Calculations on KYF4 (P4/mmm) with PBEsol yield a n∞ (orientational average) of 1.513 and a birefringence n∥ − n⊥ relative to the optic axis of -0.035. Calculations on CaMgTl₂Br₃Cl₃ (#1) with PBEsol yield a n∞ (orientational average) of 1.995.